Computed values

Formula & Symmetry & Functional & Holes' distance to the next band at their edge [eV] \\
\hline
o-Zr3N4 & - & a calculation of effective masses (r²SCAN on HSE06's structure, without spin-orbit coupling) & 0.32 \\
Hf2ZrN4 & Pnma & a calculation of effective masses (r²SCAN on HSE06's structure, without spin-orbit coupling) & 0.39 \\